{"compound": "InCu2Ca", "space_group": "Fm-3m, no. 225", "method": "DFT (r2SCAN)", "width of the hyperbolic range of photon energy [eV]": 0.00, "chroma C*": 14, "lightness L*": 89.1, "redness a*": -3, "yellowness b*": 14, "least plasma energy over polarisations [eV]": 6.46}
{"compound": "HfZn2Ga", "space_group": "P4/mmm", "method": "r²SCAN+rVV10", "width of the hyperbolic range of photon energy [eV]": 0.00, "chroma C*": 6, "lightness L*": 76, "redness a*": -5, "yellowness b*": -4, "least plasma energy over polarisations [eV]": 5.04}
{"compound": "NiSc3Si3", "space_group": "C2/m, no. 12", "method": "DFT (r2SCAN)", "width of the hyperbolic range of photon energy [eV]": 0.00, "chroma C*": 2, "lightness L*": 73, "redness a*": -1, "yellowness b*": 1, "least plasma energy over polarisations [eV]": 2.15}
{"compound": "InCu3", "space_group": "P63/mmc, no. 194", "method": "DFT (r2SCAN)", "width of the hyperbolic range of photon energy [eV]": 0.00, "chroma C*": 28, "lightness L*": 81, "redness a*": 22, "yellowness b*": 16, "least plasma energy over polarisations [eV]": 8.17}
{"compound": "Pd3BaSb2", "space_group": "C2/m, no. 12", "method": "r²SCAN+rVV10", "width of the hyperbolic range of photon energy [eV]": 0.00, "chroma C*": 3, "lightness L*": 70.4, "redness a*": 2, "yellowness b*": 3, "least plasma energy over polarisations [eV]": 2.11}
{"compound": "Sc3P2Te", "space_group": "P63/mmc", "method": "DFT (r2SCAN)", "width of the hyperbolic range of photon energy [eV]": 0.44, "chroma C*": 5, "lightness L*": 65, "redness a*": -2, "yellowness b*": -5, "least plasma energy over polarisations [eV]": 0.46}
{"compound": "MnHf4N2", "space_group": "Cmcm, no. 63", "method": "DFT (r2SCAN)", "width of the hyperbolic range of photon energy [eV]": 0.10, "chroma C*": 4, "lightness L*": 75, "redness a*": 2, "yellowness b*": 3.4, "least plasma energy over polarisations [eV]": 1.33}
{"compound": "Ga2Ti6C", "space_group": "P-3m1, no. 164", "method": "DFT (r2SCAN)", "width of the hyperbolic range of photon energy [eV]": 0.00, "chroma C*": 4, "lightness L*": 75, "redness a*": 3, "yellowness b*": 3, "least plasma energy over polarisations [eV]": 1.60}
{"compound": "La2CCl", "space_group": "R-3m, no. 166", "method": "DFT (r2SCAN)", "width of the hyperbolic range of photon energy [eV]": 0.57, "chroma C*": 6, "lightness L*": 52, "redness a*": 6, "yellowness b*": -2, "least plasma energy over polarisations [eV]": 1.77}
{"compound": "D023 hafnium trialuminide", "method": "DFT (r2SCAN)", "width of the hyperbolic range of photon energy [eV]": 0.00, "chroma C*": 2, "lightness L*": 81, "redness a*": 1, "yellowness b*": 2, "least plasma energy over polarisations [eV]": 3.64}
{"compound": "Zn4Mg2Sr", "space_group": "Immm, no. 71", "method": "DFT (r2SCAN)", "width of the hyperbolic range of photon energy [eV]": 0.00, "chroma C*": 3, "lightness L*": 88.4, "redness a*": 2, "yellowness b*": -2, "least plasma energy over polarisations [eV]": 3.39}
{"compound": "Al2Ir3Ti", "space_group": "P4/mmm, no. 123", "method": "DFT (r2SCAN)", "width of the hyperbolic range of photon energy [eV]": 0.00, "chroma C*": 4, "lightness L*": 75, "redness a*": 3, "yellowness b*": 3, "least plasma energy over polarisations [eV]": 5.21}
{"compound": "La3Ca2N4", "space_group": "C2/m, no. 12", "method": "DFT (r2SCAN)", "width of the hyperbolic range of photon energy [eV]": 0.01, "chroma C*": 2, "lightness L*": 58, "redness a*": 0.00, "yellowness b*": 2, "share of sunlight that a flat surface absorbs [%]": 75}
{"compound": "YZr2Sn", "space_group": "Cmcm", "method": "DFT (r2SCAN)", "width of the hyperbolic range of photon energy [eV]": 0.00, "chroma C*": 5, "lightness L*": 77.5, "redness a*": -3, "yellowness b*": 4, "least plasma energy over polarisations [eV]": 0.98}
{"compound": "TaTmC2", "space_group": "R-3m, no. 166", "method": "DFT (r2SCAN)", "width of the hyperbolic range of photon energy [eV]": 0.00, "chroma C*": 3, "lightness L*": 74, "redness a*": -1, "yellowness b*": 3, "least plasma energy over polarisations [eV]": 3.44}
{"compound": "MoHfSi", "space_group": "Pnma, no. 62", "method": "DFT (r2SCAN)", "width of the hyperbolic range of photon energy [eV]": 0.00, "chroma C*": 3, "lightness L*": 78, "redness a*": -3, "yellowness b*": 2, "least plasma energy over polarisations [eV]": 2.85}
{"compound": "Sc4S3", "space_group": "Cmmm, no. 65", "method": "DFT (r2SCAN)", "width of the hyperbolic range of photon energy [eV]": 0.00, "chroma C*": 11, "lightness L*": 80.2, "redness a*": 0.00, "yellowness b*": 11, "least plasma energy over polarisations [eV]": 2.56}
{"compound": "Ti3CO2", "space_group": "Fddd", "method": "DFT (r2SCAN)", "width of the hyperbolic range of photon energy [eV]": 0.00, "chroma C*": 9, "lightness L*": 85.7, "redness a*": -1, "yellowness b*": 9, "least plasma energy over polarisations [eV]": 2.44}
{"compound": "Al4Rh3", "space_group": "R-3m, no. 166", "method": "r²SCAN+D4", "width of the hyperbolic range of photon energy [eV]": 0.00, "chroma C*": 3, "lightness L*": 79, "redness a*": -1, "yellowness b*": 3, "least plasma energy over polarisations [eV]": 4.51}
{"compound": "SnTa2", "space_group": "I4/mmm, no. 139", "method": "DFT (r2SCAN)", "width of the hyperbolic range of photon energy [eV]": 0.00, "chroma C*": 3, "lightness L*": 77, "redness a*": 0.00, "yellowness b*": 3, "least plasma energy over polarisations [eV]": 4.22}
{"compound": "Ir7Ho4Ge6", "space_group": "Im-3m, no. 229", "method": "DFT (r2SCAN)", "width of the hyperbolic range of photon energy [eV]": 0.00, "chroma C*": 4, "lightness L*": 76, "redness a*": -4, "yellowness b*": 0.0, "least plasma energy over polarisations [eV]": 2.54}
{"compound": "CsCl-type ZnSc", "method": "DFT (r2SCAN)", "width of the hyperbolic range of photon energy [eV]": 0.00, "chroma C*": 3, "lightness L*": 75.1, "redness a*": 0.00, "yellowness b*": 3, "least plasma energy over polarisations [eV]": 4.76}
{"compound": "Nb3C2", "space_group": "Fddd, no. 70", "method": "DFT (r2SCAN)", "width of the hyperbolic range of photon energy [eV]": 0.00, "chroma C*": 2, "lightness L*": 77.2, "redness a*": 0.00, "yellowness b*": 2, "least plasma energy over polarisations [eV]": 2.31}
{"compound": "Pt5Mn", "space_group": "Cmmm, no. 65", "method": "DFT (r2SCAN)", "width of the hyperbolic range of photon energy [eV]": 0.00, "chroma C*": 2, "lightness L*": 85.1, "redness a*": 0.00, "yellowness b*": 2, "least plasma energy over polarisations [eV]": 4.63}